DFT results

monoclinic Pt-Ni-Ag-Co compound Pt2NiAgCo8 (space group P2/m), -1% uniaxial strain along [010] by DFT-HSE06 -> calculated VBM–CBM gap 0.00 eV
orthorhombic InAl2P2Bi (space group Imm2), on the lattice of InAl2P2Sb by DFT-r2SCAN -> calculated VBM–CBM gap 0.28 eV
monoclinic Ge7Se6Te (space group C2/m) by mTASK -> calculated VBM–CBM gap 0.37 eV
tetragonal PtInSi (platinum indium silicide) (space group P4/nmm), +0.75% uniaxial strain along [110] by TM -> calculated VBM–CBM gap 0.00 eV